Calculated properties

CoRh2S4 (space group C2/m), (13-1) slab, treated as non-magnetic / r2SCAN+rVV10 / E_vac − EF 5.17 eV
Mn2FeN3 (space group P63/mmc), (21-30) surface / r2SCAN / E_vac − EF 4.18 eV
LaPtIn2 (space group Cmcm), (170) slab / r2SCAN / E_vac − EF 3.31 eV
LiPt2Al (space group Fm-3m), (111) slab / r2SCAN / E_vac − EF 3.45 eV
Hf2V2Si3 (space group P21/c), (320) slab / r2SCAN / E_vac − EF 4.30 eV
LiHfAl2 (space group Fm-3m), (111) slab / PBEsol / E_vac − EF 3.86 eV
LaNi4Ru (space group Cmmm), (201) slab / r2SCAN / E_vac − EF 3.69 eV
ZrTaOs2 (space group Fm-3m), (211) slab / r2SCAN / E_vac − EF 3.91 eV
A15 Mo3Sn (space group Pm-3n), (210) slab / PBEsol / E_vac − EF 4.40 eV
CoTe (space group P63/mmc), (11-22) slab / r2SCAN / E_vac − EF 4.69 eV
HfTa3 (space group Fm-3m), (110) slab / r2SCAN+rVV10 / E_vac − EF 4.71 eV
Lu4Hf6Ga2N5 (space group C2/m), (001) slab / PBEsol / E_vac − EF 3.26 eV
Nb2Re4Ni6P11S2 (space group R3m), (0001) slab, treated as non-magnetic / r2SCAN / E_vac − EF 6.17 eV
VW4Ge2Si (space group I4/mcm), (321) slab / PBEsol / E_vac − EF 4.64 eV
Ti2AlN (space group P63/mmc), (10-10) surface / r2SCAN / E_vac − EF 3.95 eV
MgAuAl (space group F-43m), (210) slab / r2SCAN / E_vac − EF 4.04 eV
ScHf5N4 (space group C2/m), (401) slab / r2SCAN / E_vac − EF 3.49 eV
Zr2RhB6 (space group Pbam), (231) slab / r2SCAN / E_vac − EF 4.30 eV
ZrNbC2 (space group P63/mmc), (10-10) surface / r2SCAN / E_vac − EF 3.56 eV
ordered Ta0.5Nb0.5 (space group P4/nmm), (001) slab / r2SCAN / E_vac − EF 3.62 eV
InZr3S6 (space group R-3), (0001) slab / r2SCAN+rVV10 / E_vac − EF 4.26 eV
C49 TiSi2, (150) slab / r2SCAN / E_vac − EF 4.47 eV [observed: TiSi2 (Fddd): work function 3.95 eV]
TiTaOs2 (space group Fm-3m), (111) slab / r2SCAN / E_vac − EF 3.76 eV
HfRuIrIn (space group P42/mmc), (113) slab / r2SCAN / E_vac − EF 4.16 eV